Calculations on tantalum(III) nitride (P-6m2, No. 187) (WC-type structure, under a constant hydrostatic tension of 2 GPa, in shear on (0001) along [1-100], other stresses relaxed, stress and strain counted from the hydrostatic state) with DFT-r2SCAN yield a distance between the Ta-N neighbours that the load stretches most (at 14% shear strain) of 2.478 Å, a distance between the Ta-N neighbours that the load stretches most (at 15.8% shear strain) of 2.537 Å, a distance between the Ta-N neighbours that the load stretches most (at 17.5% shear strain) of 2.600 Å and a distance between the Ta-N neighbours that the load stretches most (at 21% shear strain) of 2.725 Å.